rVV10 run on elemental silicon (space group C2/m, no. 12), (010) facet, 7.7-Å-thick slab passivated with hydrogen finished: calculated band gap = 2.21 eV; vs measured: bulk Si (Fd-3m): band gap 1.11 eV (300 K)
HSEsol run on BiSb5SeTe8 (space group Cm, no. 8), nanosheet, 1 ML (remark: doubtful) finished: electron affinity = 4.25 eV
DFT (LDA) run on WMo3S6Te2 (space group Pm), neutral Te interstitial, 24-atom cell, from the pure elements (remark: doubtful: it includes the strain energy of another functional's geometry) finished: formation energy = 2.25 eV
r2SCAN+SOC run on Si4Ge3Sn (space group C2, no. 5), carbon-for-tin substitution (C_Sn), substituted fraction x = 1/6 finished: substitution energy = 0.56 eV
HSE03 run on HfZr4N (space group P-1), (110) surface, 3.7 Å film finished: work function = 3.41 eV
DFT-PBEsol run on Ti6InBi (space group Pm-3, no. 200), neutral bismuth monovacancy (V_Bi), vs. pure elements, 32 atoms/cell finished: formation energy = 3.72 eV
DFT-HSE06 run on Mg5Pd2Cu (space group Pbam, no. 55), aluminum-for-magnesium substitution (Al_Mg) (13-fold site), substituted fraction x = 1/20 finished: density of states within about 0.4 eV of the Fermi level = 0.288 states/eV per atom
DFT (LDA) run on Cu2NiSiO5 (space group C2/m, no. 12) finished: density of states within about 0.4 eV of the Fermi level = 0.506 states/eV per atom, spin polarisation near the Fermi level = -15.69 %, largest spin moment on one atom = 1.503 μB
GW (G₀W₀@r2SCAN) run on Ca2RuH6 (space group Fm-3m, no. 225), (111) facet, 12.3 Å thin film finished: calculated smallest direct gap = 4.196 eV
DFT-PBEsol run on Co3Ni3Cu10 (space group Cmmm, no. 65) finished: volume = 11.0 Å³ per atom
vdW-DF-C09 run on 211 MAX phase vanadium aluminium carbide finished: density of states within about 0.4 eV of the Fermi level = 0.539 states/eV per atom
DFT-HSE06 run on Sc3Zn4Al2 (space group C2/m, no. 12), (001) facet, 7.3 Å thin film finished: density of states within about 0.2 eV of the Fermi level = 0.480 states/eV per atom
mBEEF run on In6Al7 (space group R-3m, no. 166), neutral aluminum monovacancy (V_Al) (12-fold site), 26 atoms per supercell finished: density of states within about 0.4 eV of the Fermi level = 0.396 states/eV per atom
rev-vdW-DF2 run on Ti3IrO (space group Cmcm), Pb substituting for Ir, 1 in 6 finished: density of states within about 0.4 eV of the Fermi level = 0.744 states/eV per atom
DFT-r2SCAN run on Cu3TeS3F (space group R3m), Al substituting for Te, 1 in 4 finished: substitution energy = -3.83 eV
EAM (force field) run on NiPt7Al4 (space group Pm) (remark: doubtful: it relaxed to a cell whose proportions differ from the given one's by over 8%) finished: bulk modulus = 216 GPa
DFT-PBEsol run on Li5CuO4 (space group C2/m, no. 12), neutral copper monovacancy (V_Cu), vs. pure elements, 40 atoms/cell finished: formation energy = 5.55 eV
DFT-r2SCAN run on Co3Cu3S8 (space group R-3m, no. 166), nickel-for-copper substitution (Ni_Cu) (6-fold site), substituted fraction x = 1/6 finished: substitution energy = -1.29 eV
WC run on CsTlO2 (space group R-3m, no. 166), (11-20) facet, 3.5 Å thin film finished: ionization energy = 4.15 eV
DFT-PBEsol run on pyrite-type plumbic oxide (space group Pa-3, no. 205), bismuth-for-lead substitution (Bi_Pb), substituted fraction x = 1/16 finished: calculated gap between filled and empty levels = 0.000 eV
DSH run on Cs3KCl4 (space group Cmmm, no. 65) finished: calculated widest gap near the Fermi level = 8.548 eV, calculated gap between filled and empty levels = 8.548 eV
vdW-DF-C09 run on SrLa2P2N6 (space group P-1, no. 2), neutral phosphorus monovacancy (V_P), vs. pure elements, 33 atoms/cell (remark: doubtful: it includes the strain energy of another functional's geometry) finished: formation energy = 4.83 eV
DFT-HSE06 run on TiIrCoSi (space group F-43m, no. 216), germanium-for-silicon substitution (Ge_Si), substituted fraction x = 1/8 (remark: not the ground state; doubtful: it includes the strain energy of another functional's geometry) finished: substitution energy = 0.66 eV
DFT-HSE06 run on Pt3PdNi4 (space group P4mm, no. 99) (remark: doubtful: it includes the strain energy of another functional's geometry) finished: formation energy = -0.23 eV per atom